Computed values

Pd4CuSb [C2/m] by r2SCAN meta-GGA → plasma frequency 5.49 eV, rms electron group velocity at EF 6.89 ×10⁵ m/s, λ × ρ0 11.8 ×10⁻¹⁶ Ω m², minimum plasma frequency 4.60 eV, plasma frequency along the direction where it is highest 6.04 eV, resistivity scaling figure of merit ρλ for the best axis 9.81 ×10⁻¹⁶ Ω m²
K3La2ThS6 [C2/m] by r2SCAN+rVV10 → plasma frequency 1.80 eV, rms electron group velocity at EF 2.94 ×10⁵ m/s, λ × ρ0 45.9 ×10⁻¹⁶ Ω m², minimum plasma frequency 1.49 eV, plasma frequency along the direction where it is highest 2.04 eV, resistivity scaling figure of merit ρλ for the best axis 37.1 ×10⁻¹⁶ Ω m²
WNi5Cu2 [I4/mmm] by r2SCAN meta-GGA → plasma frequency 3.41 eV, rms electron group velocity at EF 2.33 ×10⁵ m/s, λ × ρ0 12.1 ×10⁻¹⁶ Ω m², minimum plasma frequency 3.33 eV, plasma frequency along the direction where it is highest 3.45 eV, resistivity scaling figure of merit ρλ for the best axis 11.4 ×10⁻¹⁶ Ω m²
CeMgSn2 [I-42m] by r2SCAN meta-GGA → plasma frequency 1.68 eV, rms electron group velocity at EF 3.62 ×10⁵ m/s, λ × ρ0 66.1 ×10⁻¹⁶ Ω m², minimum plasma frequency 1.39 eV, plasma frequency along the direction where it is highest 1.80 eV, resistivity scaling figure of merit ρλ for the best axis 58.9 ×10⁻¹⁶ Ω m²